Calculated properties

r²SCAN run on K2BaAu4 (R-3m) finished: density = 6.54 g/cm³, energy above competing phases = 25 meV/atom, cohesive energy = 3.01 eV/atom, states at Fermi level = 0.34 per eV per atom
r²SCAN run on As2BaIr (Cmcm, #63) finished: density = 8.66 g/cm³, energy above competing phases = 46 meV/atom, cohesive energy = 4.57 eV/atom, states at Fermi level = 0.35 per eV per atom